Calculated properties

Q: What does SevenNet-0 (machine-learned potential) give for a neutral Al vacancy (site 3 of 4) in Al<sub>4</sub>Ga<sub>2</sub>InN<sub>7</sub> (space group R3m) (42-atom supercell, referenced to the pure elements)?
A: The energy of formation is 8.23 eV.

Q: What does r2SCAN+D4 give for a neutral Ga vacancy (site 1 of 4) in Al<sub>5</sub>Ga<sub>5</sub>CdO<sub>16</sub> (space group Cm) (calculated in a cell of 27 atoms)?
A: The total magnetization of the cell is 3 μB and the maximum spin magnetic moment on a single atom is 0.585 μB.

Q: What does WC give for Nb on the Ti site in InPd<sub>6</sub>Ti (space group P4/mmm) (sublattice concentration 1/4)?
A: The density of electronic states g(E) within roughly 0.4 eV on either side of the Fermi level is 0.411 states/eV per atom.

Task: estimate the HISS result for the (100) surface of Au6Ag2In (space group C2/m) (8.7 Å film).
Answer: density of electronic states g(E) within roughly 0.2 eV on either side of the Fermi level 0.236 states/eV per atom

Task: estimate the MACE-MPA-0 (machine-learned potential) result for S substituting for C in Ti2AlC MAX phase (space group P63/mmc) (1 in 8).
Answer: substitution energy E<sub>sub</sub> 0.67 eV

Task: estimate the r2SCAN meta-GGA result for a neutral Y-on-Rh antisite (site 2 of 3) in Rh<sub>4</sub>YLa<sub>2</sub>Sb<sub>3</sub> (space group P-4m2) (calculated in a cell of 30 atoms).
Answer: density of electronic states g(E) within roughly 0.4 eV on either side of the Fermi level 0.565 states/eV per atom

Task: estimate the MACE-MPA-0 (machine-learned potential) result for Pt3Al (space group Pm-3m).
Answer: Hill-averaged shear modulus G<sub>H</sub> 86.41 GPa, Young's modulus (Voigt–Reuss–Hill average) 230.8 GPa, elastic stiffness coefficient c<sub>11</sub> 308.3 GPa, elastic stiffness coefficient c<sub>12</sub> 196.2 GPa, elastic stiffness coefficient c<sub>44</sub> 115.5 GPa and Poisson's ratio ν<sub>H</sub> in the Hill approximation 0.335

Q: What does r2SCAN meta-GGA give for a neutral Cl vacancy in CsInVCl6 (space group P312) (27-atom cell) (remark: not the ground state)?
A: The total magnetization of the cell is 8 μB and the maximum spin magnetic moment on a single atom is 2.432 μB.

Q: What does WC give for Sn on the Al site in Al<sub>2</sub>Ta<sub>3</sub>C (space group P4<sub>1</sub>32) (sublattice concentration 1/8) (remark: doubtful: it includes the strain energy of another functional's geometry)?
A: The substitution energy E<sub>sub</sub> is 1.15 eV.

Task: estimate the MACE-MPA-0 (machine-learned potential) result for a neutral Te vacancy (2-fold site) in Ga2Te3 (space group Cm) (35-atom cell, Te-rich).
Answer: energy of formation 1.22 eV

Task: estimate the DFT (PBEsol) result for Ga<sub>6</sub>Ni<sub>2</sub>Co (10-10) (space group P-3m1) (10.4 Å thick layer).
Answer: calculated VBM–CBM gap 0.00 eV

Q: What does PBEsol+DMFT give for BiCu<sub>3</sub>Ba<sub>2</sub>O<sub>6</sub> (space group P4/mmm) (remark: doubtful: the run may have ended in a false, metastable or unconverged electronic or spin state)?
A: The maximum long-time d-shell magnetic moment in the paramagnetic phase is 0.007 μB, the largest instantaneous d-shell magnetic moment is 0.283 μB and the quasiparticle mass enhancement 1/Z is 1.000.

Task: estimate the rSCAN result for Al<sub>2</sub>AgLiS<sub>4</sub> (space group I-4).
Answer: average electron effective mass 0.29 mₑ

Q: What does HSE06 hybrid DFT give for La<sub>2</sub>MgO<sub>4</sub> (110) (space group Cmce) (7.5 Å thick layer)?
A: The valence band maximum below the vacuum level is 5.39 eV.

Q: What does r2SCAN meta-GGA give for W<sub>3</sub>Nb (space group P4<sub>2</sub>/mmc)?
A: The unit-cell parameter a is 5.120 Å and the c-axis length is 5.060 Å.

Task: estimate the optPBE-vdW result for a neutral Ru-on-Ti antisite (site 2 of 2) in Ru<sub>4</sub>WTi<sub>3</sub> (space group R-3m) (calculated in a cell of 32 atoms).
Answer: density of electronic states g(E) within roughly 0.4 eV on either side of the Fermi level 0.728 states/eV per atom